{"compound": "RuO4", "space_group": "No. 15", "system": "at 3 GPa", "method": "HSE06+D3", "calculated minimum vertical band gap [eV]": 3.735}
{"compound": "Nb2CrMn", "space_group": "Fm-3m", "method": "DFT-HSE06", "bulk modulus [GPa]": 228}